First-principles data

We ran vdW-DF-cx on PtPd$_{2}$Zn (Pmmm, orthorhombic) and found that its volume is 14.4 Å³ per atom. We ran rVV10 on Sn$_{2}$TeSe$_{4}$S$_{2}$ (C2, monoclinic) and found that its volume is 26.6 Å³ per atom. When La2SeSCl2 (Pmn21) is calculated with HISS+SOC, the hole mass (harmonic mean over directions) is 0.692 m_e and the energy of mixing from LaSeCl and LaSCl in the Pnma structure is 6.156 meV/atom. We ran DFT-PBEsol on CaIn$_{2}$SnO$_{6}$ (R3, rhombohedral) (+0.75% biaxial strain in the (10-10) plane) and found that its theoretical band gap is 1.70 eV. We ran DFT-PBEsol on Ga$_{2}$S$_{2}$Te (Cc, monoclinic) (-3% uniaxial strain along [100]) (remark: without LO-TO splitting) and found that its highest zone-center phonon frequency is 380 cm⁻¹. When BiSbTe3 (Cm) is calculated with r2SCAN+rVV10 (remark: doubtful: it includes the strain energy of another functional's geometry), the formation energy is -0.18 eV per atom. When Hf$_{3}$TaP$_{4}$ (P3m1, trigonal) is calculated with SevenNet-l3i5 (machine-learned potential), the volume is 17.5 Å³ per atom. We ran SOGGA on TiAl3-type Pd3In (I4/mmm) (+2% biaxial strain in the (110) plane) and found that its density of states within about 0.2 eV of the Fermi level is 0.503 states/eV per atom, its mean Fermi velocity is 5.396 10⁵ m/s, its energy relative to the unstrained cell is 9.007 meV/atom and its mean in-plane stress, positive in tension is 4.634 GPa. When Mo$_{2}$Ti$_{3}$Mn (R$\bar{3}$m, rhombohedral) is calculated with DFT-r2SCAN, the density of states within about 0.2 eV of the Fermi level is 0.938 states/eV per atom. We ran r2SCAN+D3(BJ) on β-BaHfP$_{2}$O$_{8}$ (remark: without LO-TO splitting) and found that its highest zone-center phonon frequency is 1216 cm⁻¹. We ran DFT-PBEsol on PtPdAgSb (F$\bar{4}$3m, cubic) and found that its density of states within about 0.2 eV of the Fermi level is 0.398 states/eV per atom, its mean Fermi velocity is 7.268 10⁵ m/s, its shear modulus (Hill average) is 20.64 GPa, its Young's modulus (Hill average) is 59.36 GPa, its elastic constant C11 is 165.6 GPa and its elastic constant C12 is 157.5 GPa. When NiCuTe (F$\bar{4}$3m, cubic) is calculated with r2SCAN+SOC, the volume is 16.5 Å³ per atom. We ran DFT-r2SCAN on PdSe$_{2}$F (C222$_{1}$, orthorhombic) (+1% uniaxial strain along [100]) and found that its lattice constant a is 6.623 Å, its lattice constant b is 7.822 Å, its lattice constant c is 5.911 Å, its density is 6.147 g/cm³, its mean distance to the nearest neighbour is 2.228 Å and its shortest distance from Se to its first shell of neighbours is 2.264 Å. We ran DFT-PBEsol on KScTe2 (P-3m1) and found that its bulk modulus is 33 GPa. We ran DFT-r2SCAN on Cu$_{7}$Si (Fm$\bar{3}$m, cubic) and found that its lattice constant a is 7.168 Å, its density is 8.528 g/cm³ and its mean distance to the nearest neighbour is 2.534 Å. When CsFeF$_{6}$ (R$\bar{3}$m, rhombohedral) is calculated with r2SCAN+rVV10, the theoretical band gap is 2.27 eV.